We ran r2SCAN on R-Nb$_2$O$_5$ and found that its ρ is 4.50 g/cc, its decomposition energy (negative if stable) is 8 meV atom⁻¹ and its cohesion energy is 6.75 eV per atom. When Nb2O5 (phase not stated) is measured, the density is 4.47 g/cm³ (theoretical (fully dense)) and the cohesive energy is 6.85 eV per atom (atomization enthalpy at 298 K, from measured heats, thermochemical cycle).
We ran r2SCAN+rVV10 on KNbSe$_2$ (Cm) and found that its net magnetization is 0.00 μB per atom.